Relaxed structures from a DFT study of Cl on C's site next to Mg on Si's site in SiC (P63mc)

They can include metastable forms and reference structures, such as a clean host or a free molecule. Learned potentials proposed many of the starting structures, and made any amorphous part.

A periodic cell (C199ClMgSi199, charge -1), relaxed in r2SCAN:
400
Lattice="15.3893 0 0 -7.6947 13.3275 0 0 0 20.1545" pbc="T T T"
Si 7.693 2.667 -0.001
Si 6.156 5.331 -0.001
Si 9.231 5.332 0.001
Si 4.618 7.997 -0.001
Si 7.694 7.996 0
Si 10.77 7.997 -0.001
Si -3.079 10.662 -0.002
Si 6.156 10.66 -0.001
Si 9.233 10.66 -0.001
C 6.155 0 1.886
C 9.231 0 1.884
C 1.539 2.665 1.883
C 4.617 2.666 1.885
C 7.692 2.666 1.887
C 10.768 2.666 1.885
C 13.847 2.665 1.882
C -0.002 5.333 1.884
C 3.078 5.332 1.886
C 6.154 5.331 1.89
C 9.23 5.332 1.889
C 12.307 5.333 1.885
C -1.542 7.999 1.884
C 1.539 7.998 1.885
C 4.616 7.996 1.888
C 7.693 7.996 1.89
C 10.769 7.998 1.887
C -3.079 10.662 1.887
C -0.001 10.662 1.886
C 3.076 10.66 1.886
C 6.154 10.659 1.887
C 9.232 10.66 1.887
C -4.617 13.326 1.883
C 4.614 13.325 1.883
C 7.693 13.325 1.883
Si -0.003 1.774 2.505
Si 3.081 1.774 2.507
Si 6.155 1.777 2.517
Si 9.228 1.776 2.515
Si 12.305 1.774 2.507
Si -1.544 4.443 2.506
Si 1.539 4.443 2.505
Si 4.617 4.442 2.518
Si 7.692 4.442 2.521
Si 10.768 4.443 2.517
Si -3.081 7.111 2.514
Si -0.002 7.114 2.506
Si 3.077 7.11 2.515
Si 6.154 7.108 2.521
Si 9.231 7.108 2.521
Si -4.618 9.774 2.519
Si -1.541 9.776 2.516
Si 1.537 9.775 2.516
Si 4.616 9.773 2.519
Si 7.693 9.773 2.521
Si -6.155 12.436 2.513
Si -3.078 12.438 2.516
Si -0.001 12.439 2.515
Si 3.074 12.437 2.514
Si 6.153 12.436 2.514
C -0.005 1.774 4.399
C 3.084 1.77 4.4
C 6.153 1.776 4.41
C 9.225 1.774 4.406
C 12.297 1.77 4.399
C -1.545 4.443 4.401
C 1.537 4.444 4.401
C 4.614 4.442 4.414
C 7.691 4.442 4.416
C 10.768 4.443 4.41
C -3.081 7.114 4.406
C -0.004 7.12 4.4
C 3.075 7.111 4.41
C 6.153 7.107 4.417
C 9.231 7.108 4.415
C -4.618 9.774 4.412
C -1.541 9.777 4.411
C 1.536 9.774 4.41
C 4.614 9.773 4.414
C 7.693 9.773 4.415
C -6.153 12.436 4.403
C -3.077 12.438 4.409
C -0.001 12.437 4.407
C 3.07 12.435 4.404
C 6.151 12.436 4.405
Si 9.23 -0.001 5.036
Si 1.55 2.653 4.993
Si 4.618 2.663 5.038
Si 7.689 2.664 5.04
Si 10.759 2.662 5.031
Si 13.828 2.653 5.003
Si -0.005 5.349 4.988
Si 3.078 5.335 5.03
Si 6.153 5.329 5.043
Si 9.23 5.331 5.042
Si 12.304 5.339 5.028
Si -1.546 8.005 5.032
Si 1.538 8.002 5.032
Si 4.615 7.997 5.039
Si 7.693 7.997 5.042
Si 10.769 8 5.038
Si -6.156 10.662 5.04
Si -3.08 10.665 5.038
Si -0.002 10.665 5.036
Si 3.075 10.662 5.036
Si 6.154 10.662 5.04
Si -4.616 13.321 5.036
Si -1.538 13.325 5.033
Si 4.607 13.319 5.029
Si 7.695 13.318 5.024
C 3.079 0 6.919
C 1.544 2.657 6.894
C 4.608 2.661 6.922
C 7.684 2.663 6.924
C 10.756 2.66 6.904
C 13.821 2.652 6.907
C -3.083 5.348 6.906
C -0.007 5.349 6.893
C 3.072 5.335 6.92
C 6.149 5.327 6.93
C 9.23 5.331 6.929
C -4.62 8.001 6.924
C -1.541 8.003 6.922
C 1.532 7.998 6.923
C 4.612 7.996 6.927
C 7.692 7.996 6.929
C -6.153 10.661 6.925
C -3.078 10.666 6.924
C -0.001 10.664 6.924
C 3.072 10.658 6.922
C 6.153 10.661 6.927
C -7.688 13.316 6.894
C -1.535 13.324 6.914
C 1.535 13.326 6.922
C 4.602 13.319 6.901
Si -0.016 3.549 7.234
Si -1.559 6.232 7.542
Si 1.542 6.228 7.547
Si 13.849 0.834 7.56
Si 1.53 0.866 7.552
Si 4.624 0.879 7.558
Si 7.693 0.887 7.559
Si 10.772 0.889 7.553
Si 6.147 3.547 7.576
Si 3.081 3.56 7.558
Si 9.222 3.55 7.563
Si 12.263 3.578 7.563
Si 4.615 6.219 7.562
Si 7.689 6.218 7.564
Si 10.764 6.228 7.565
Si -3.086 8.893 7.558
Si -0.004 8.893 7.557
Si 3.076 8.887 7.557
Si 6.154 8.885 7.561
Si 9.231 8.888 7.563
Si 4.611 11.547 7.56
Si 7.697 11.546 7.565
Si -4.617 11.552 7.573
Si -1.54 11.553 7.559
Si 1.538 11.553 7.559
C 13.852 0.668 9.364
C 1.524 0.823 9.419
C 4.657 0.859 9.432
C 10.777 0.891 9.447
Cl 0.074 3.592 9.428
C 3.106 3.593 9.427
C 12.122 3.671 9.368
C -1.569 6.255 9.446
C 7.701 0.885 9.454
C 6.139 3.541 9.464
C 9.184 3.553 9.454
C 4.607 6.22 9.455
C 7.681 6.219 9.455
C 1.541 6.252 9.454
C 10.749 6.26 9.457
C -3.09 8.899 9.452
C -0.003 8.896 9.455
C 3.076 8.882 9.452
C 6.151 8.878 9.454
C 9.228 8.885 9.455
C -4.606 11.547 9.462
C -1.534 11.546 9.454
C 4.593 11.508 9.453
C 7.714 11.512 9.457
C 1.539 11.551 9.454
Si 3.104 0.03 10.114
Si 9.242 0.008 10.076
Si 4.589 2.615 10.121
Si 7.672 2.665 10.08
Si 10.738 2.693 10.056
Si 3.081 5.326 10.087
Si 6.147 5.316 10.079
Si 9.222 5.333 10.074
Si 12.264 5.332 10.071
Si -1.561 8.042 10.083
Si 1.546 8.035 10.086
Si 4.618 7.993 10.08
Si 7.691 7.995 10.077
Si 10.757 8.012 10.081
Si -6.144 10.657 10.081
Si -3.081 10.672 10.081
Si 0 10.673 10.081
Si 3.071 10.654 10.08
Si 6.159 10.656 10.075
Si -1.525 13.321 10.076
Si 4.625 13.288 10.056
Si 7.68 13.296 10.063
Mg 13.571 2.501 10.173
Si -0.019 5.655 10.193
Si 2.136 2.307 10.342
C 0.007 0.002 11.968
C 6.16 -0.001 11.972
C 9.239 0 11.968
C 12.316 0.002 11.964
C 1.513 2.682 12.042
C 4.666 2.681 12.006
C 7.703 2.663 11.971
C 10.776 2.668 11.964
C -3.081 5.337 11.969
C 3.077 5.329 11.972
C 6.156 5.336 11.969
C 9.232 5.332 11.967
C -0.006 5.354 11.994
C -4.618 8.003 11.971
C -1.54 8.005 11.972
C 1.541 8.007 11.974
C 4.615 7.998 11.968
C 7.693 7.997 11.967
C -3.07 10.656 11.971
C 0.004 10.665 11.971
C 3.078 10.663 11.969
C 6.156 10.662 11.967
C 9.234 10.655 11.971
C -4.605 13.277 12.003
C -1.54 2.671 12.178
Si 3.106 1.76 12.544
Si -0.018 1.784 12.633
Si 6.172 1.781 12.613
Si 9.243 1.781 12.592
Si 12.318 1.783 12.636
Si -1.555 4.427 12.629
Si 1.54 4.44 12.613
Si 4.631 4.438 12.609
Si 7.693 4.439 12.595
Si 10.772 4.44 12.596
Si -3.084 7.108 12.599
Si -0.001 7.14 12.626
Si 3.08 7.109 12.601
Si 6.157 7.108 12.594
Si 9.233 7.108 12.595
Si -4.616 9.78 12.601
Si -1.538 9.781 12.601
Si 1.543 9.784 12.605
Si 4.619 9.777 12.596
Si 7.695 9.774 12.594
Si -6.153 12.431 12.605
Si -3.072 12.426 12.611
Si 0.005 12.444 12.598
Si 3.087 12.445 12.594
Si 6.161 12.446 12.594
C 0.018 1.763 14.532
C 3.094 1.769 14.491
C 6.165 1.771 14.507
C 9.235 1.778 14.495
C 12.292 1.766 14.531
C 1.538 4.448 14.506
C 4.616 4.445 14.504
C 7.695 4.442 14.495
C 10.775 4.443 14.498
C -1.537 4.469 14.526
C -3.079 7.113 14.497
C 0.001 7.117 14.509
C 3.078 7.11 14.497
C 6.156 7.108 14.493
C 9.234 7.109 14.494
C -4.614 9.776 14.498
C -1.536 9.775 14.498
C 1.541 9.776 14.499
C 4.618 9.774 14.494
C 7.695 9.773 14.494
C -6.155 12.435 14.504
C -3.067 12.435 14.506
C 0.005 12.439 14.496
C 3.079 12.437 14.495
C 6.157 12.441 14.498
Si 3.083 0.004 15.112
Si 9.237 0.002 15.114
Si -1.535 2.665 15.107
Si 1.555 2.654 15.115
Si 4.616 2.658 15.113
Si 7.697 2.664 15.117
Si 10.769 2.664 15.127
Si -3.078 5.337 15.126
Si 0.001 5.335 15.132
Si 3.078 5.331 15.122
Si 6.156 5.331 15.116
Si 9.235 5.33 15.114
Si -4.618 8 15.115
Si -1.543 8.001 15.122
Si 1.544 8.002 15.121
Si 4.619 7.998 15.114
Si 7.695 7.998 15.113
Si -6.155 10.664 15.117
Si -3.076 10.664 15.12
Si 0.002 10.665 15.117
Si 3.081 10.665 15.115
Si 6.158 10.665 15.114
Si -7.689 13.325 15.128
Si -1.533 13.326 15.122
Si 4.616 13.325 15.126
C 6.159 -0.001 17.012
C 9.235 0.001 17.007
C -1.539 2.667 17.009
C 1.546 2.668 17.012
C 4.62 2.667 17.009
C 7.697 2.667 17.009
C 10.769 2.669 17.016
C 0.004 5.335 17.018
C 3.08 5.333 17.012
C 6.157 5.332 17.008
C 9.233 5.332 17.007
C 12.307 5.335 17.015
C -4.618 7.997 17.007
C -1.54 7.998 17.01
C 1.541 7.998 17.01
C 4.618 7.997 17.006
C 7.695 7.996 17.006
C -6.156 10.66 17.009
C -3.077 10.661 17.01
C 0.001 10.663 17.008
C 3.079 10.662 17.007
C 6.156 10.661 17.007
C -4.615 13.325 17.009
C 4.617 13.323 17.016
C 7.695 13.322 17.018
Si 1.541 0.888 17.635
Si 4.617 0.889 17.634
Si 7.696 0.89 17.636
Si 10.774 0.889 17.636
Si 13.852 0.889 17.635
Si 0.002 3.552 17.633
Si 3.081 3.554 17.636
Si 6.157 3.554 17.635
Si 9.233 3.556 17.639
Si 12.312 3.554 17.635
Si -1.54 6.22 17.638
Si 1.542 6.22 17.64
Si 4.619 6.22 17.635
Si 7.695 6.22 17.635
Si 10.77 6.221 17.638
Si -3.08 8.885 17.637
Si 0 8.886 17.635
Si 3.08 8.886 17.635
Si 6.157 8.885 17.634
Si 9.233 8.885 17.635
Si 4.619 11.549 17.638
Si 7.695 11.549 17.638
Si -4.617 11.551 17.635
Si -1.539 11.551 17.637
Si 1.541 11.552 17.634
C 1.539 0.888 19.532
C 4.617 0.889 19.531
C 7.695 0.89 19.532
C 10.772 0.889 19.532
C 13.849 0.888 19.532
C 0 3.554 19.531
C 3.079 3.556 19.533
C 6.156 3.556 19.532
C 9.231 3.556 19.534
C 12.31 3.555 19.532
C -1.54 6.221 19.533
C 1.54 6.221 19.534
C 4.618 6.221 19.532
C 7.694 6.22 19.532
C 10.769 6.221 19.534
C -3.08 8.885 19.532
C 0 8.885 19.531
C 3.079 8.885 19.531
C 6.155 8.884 19.531
C 9.232 8.884 19.531
C -4.618 11.549 19.532
C -1.539 11.55 19.533
C 4.617 11.548 19.533
C 7.694 11.547 19.534
C 1.539 11.55 19.53
Si 3.078 -0.001 20.149
Si 1.54 2.665 20.148
Si 13.849 2.665 20.148
Si -0.001 5.331 20.149
Si -7.695 13.326 20.149
Si 6.156 0.001 20.152
Si 9.233 0.001 20.151
Si 12.311 -0.001 20.15
Si 4.618 2.666 20.151
Si 10.77 2.667 20.151
Si 3.08 5.332 20.151
Si 12.308 5.332 20.151
Si -1.541 7.998 20.15
Si 1.54 7.998 20.151
Si 0 10.663 20.152
Si 3.078 10.661 20.152
